DFT results

Formula, Case, Theory, Remark, Result
methylated amorphous SiO2 with 2.8 × 10¹⁴ Si-CH3/cm² and 1.4 × 10¹⁴ OH/cm² (SiOCH model), "reaction [C2H3O2]* + Ru(chd)(CO)3 → [C2H3O2]Ru(chd)(CO)2* + CO (Ru(chd)(CO)3 = tricarbonyl(1,3-cyclohexadiene)ruthenium) at a full inhibitor layer of acetic acid (bound by AcOH + OH* → C2H3O2* + H2O; 0.7 per nm²), in-plane cell area 1.45 nm²", ωB97M-V//r2SCAN+rVV10, not checked against measurements; an unconfirmed saddle; one patch of a glass that a learned potential made; the slab may have a lower form, transition-state energy referenced to the reactants at infinite separation 1.14 eV; activation barrier relative to the adsorbed state 1.77 eV
m-ZrO2(-111) hydroxylated with 4.5 bridging OH nm⁻², "reaction O-H* + MoOCl4 → O-MoOCl3* + HCl, in-plane cell area 1.33 nm²", r2SCAN+rVV10, this method missed its lab check on barriers; a lower path may exist, transition-state energy referenced to the reactants at infinite separation -2.01 eV
amorphous HfO2 with 6.7 OH/nm², "reaction O-H* + Ru(EtCp)2 → O-Ru(EtCp)* + EtCpH (Ru(EtCp)2 = bis(ethylcyclopentadienyl)ruthenium) at a full inhibitor layer of acetylacetone (enol) (bound by Hacac + OH* → C5H7O2* + H2O; 3.3 per nm²), in-plane cell area 1.19 nm²", rev-vdW-DF2//r2SCAN+rVV10, "not checked against measurements; a higher saddle may lie on the way; a surface atom is drawn up, over an unknown barrier; an unconfirmed saddle; one patch of a glass that a learned potential made", "transition-state energy referenced to the reactants at infinite separation 3.46 eV; ΔETS, inhibited minus uninhibited surface, each at its best site 2.64 eV"
"Al2O3 (amorphous, bare surface)", "reaction MoOCl4 → MoOCl3* + Cl*, in-plane cell area 1.11 nm²", HSE06-D3(BJ)//r2SCAN+rVV10, r2SCAN+rVV10 missed its lab check on barriers; one patch of a glass that a learned potential made, transition-state energy referenced to the reactants at infinite separation -1.30 eV
"amorphous Si3N4 film surface with NH2 and NH site densities of 4.3 and 4.3 nm⁻², respectively", "reaction N-H* + Ru(tmm)(CO)3 → N-Ru(CO)3(tmm·H)* (Ru(tmm)(CO)3 = tricarbonyl(trimethylenemethane)ruthenium) at a full inhibitor layer of HCOOH (bound by HCOOH + NH2* → CHO2* + NH3; 4.3 per nm²), less one molecule per cell,, in-plane cell area 1.16 nm²", HSE06-D3(BJ)//r2SCAN+rVV10, "not checked against measurements; from a constrained structure, not a true saddle; its edge-sharing tetrahedra may be unusually reactive; one patch of a glass that a learned potential made; the slab has a lower form; the true top may be higher", "transition-state energy referenced to the reactants at infinite separation 0.78 eV; activation barrier relative to the adsorbed state 1.44 eV; ΔETS, inhibited minus uninhibited surface, each at its best site 0.43 eV"
"H-capped silicon (100)-(2×1) surface, one H on each atom of the dimers", "reaction Si-H* + MoCl5 → Si-Cl* + MoHCl4 at a full inhibitor layer of butylphosphonic acid (bound by BuPO3H2 + H* → PC4H10O3* + H2; 5.1 per nm²), in-plane cell area 1.18 nm²", r2SCAN+rVV10, "not checked against measurements; a surface atom is drawn up, over an unknown barrier; from a constrained structure, not a true saddle; other bonds change too", "transition-state energy referenced to the reactants at infinite separation 2.27 eV; activation barrier relative to the adsorbed state 2.91 eV; ΔETS, inhibited minus uninhibited surface, each at its best site 2.32 eV"
clean Ru(0001) surface, "reaction Ta(NtBu)(NMe2)3 → Ta(NtBu)(NMe2)2* + NMe2* (Ta(NtBu)(NMe2)3 = (tert-butylimido)tris(dimethylamido)tantalum) at a full inhibitor layer of (dimethylamino)trimethylsilane (bound by SiMe3(NMe2) → SiC5H14N* + ½ H2; 1.9 per nm²), less one molecule per cell,, in-plane cell area 1.57 nm²", optB88-vdW//r2SCAN+rVV10, not checked against measurements; an unconfirmed saddle, "transition-state energy referenced to the reactants at infinite separation -1.75 eV; activation barrier relative to the adsorbed state 0.19 eV; ΔETS, inhibited minus uninhibited surface, each at its best site 1.18 eV"
clean Cu(111) surface, "reaction Hf(OtBu)4 → Hf(OtBu)3* + OtBu* (Hf(OtBu)4 = tetrakis(tert-butoxo)hafnium) at a full inhibitor layer of butylphosphonic acid (bound by BuPO3H2 → PC4H10O3* + ½ H2; 5.4 per nm²), in-plane cell area 1.48 nm²", optB88-vdW//r2SCAN+rVV10, "not checked against measurements; a structure isn't fully relaxed; a surface atom is drawn up, over an unknown barrier; from a constrained structure, not a true saddle; its electronic state is in doubt", "transition-state energy referenced to the reactants at infinite separation 3.15 eV; activation barrier relative to the adsorbed state 4.07 eV; ΔETS, inhibited minus uninhibited surface, each at its best site 3.91 eV"
HfAl2O5 in non-crystalline form, "reaction Hf-O + H2O → Hf-OH + H-O of one molecule with one Hf-O bond, one typical reaction site, bond length 2 Å, first shell of the attacked Hf: 7 O, of the leaving O: 1 Al and 2 Hf at 103° and 121° to the bond", r2SCAN+rVV10, "barely checked against measurements; a learned potential made the glass; other bonds change too; probably about 0.2 eV too low, to judge by coupled cluster on molecules; the search is unsure in glasses with a metal; the attacked bond doesn't fully break", TS energy (relative to the isolated molecule and bare glass) 1.13 eV; energy barrier relative to the most stable pre-reaction complex at the bond 1.09 eV
bare TiN(100), "reaction Ru(EtCp)2 → C14H17Ru* + H* (by C-H scission, with the H going to the surface's N; Ru(EtCp)2 = bis(ethylcyclopentadienyl)ruthenium), 1.16 nm² cell", RPBE//r2SCAN+rVV10, r2SCAN+rVV10 missed its lab check on barriers; crowded by its periodic images, transition-state energy referenced to the reactants at infinite separation 2.09 eV
bare W(110), "reaction [C2H3O2]* + Mo(NMe2)4 → NMe2* + [C2H3O2]Mo(NMe2)3* (Mo(NMe2)4 = tetrakis(dimethylamido)molybdenum) at a full inhibitor layer of acetic acid (bound by AcOH → C2H3O2* + ½ H2; 7.4 per nm²), less one molecule per cell,, 1.48 nm² cell", rev-vdW-DF2//r2SCAN+rVV10, "not checked against measurements; a structure isn't fully relaxed; from a constrained structure, not a true saddle", transition-state energy referenced to the reactants at infinite separation 6.30 eV; activation barrier relative to the adsorbed state 6.68 eV
clean Mo(110) surface, "reaction [O]* + Mo(CO)6 → [O]Mo(CO)5* + CO at a full inhibitor layer of butanoic acid (bound by nPrCOOH → C4H7O* + O* + ½ H2; 3.9 per nm²), less one molecule per cell,, in-plane cell area 1.54 nm²", rev-vdW-DF2//r2SCAN+rVV10, "not checked against measurements; from a constrained structure, not a true saddle", transition-state energy referenced to the reactants at infinite separation 0.36 eV; activation barrier relative to the adsorbed state 0.91 eV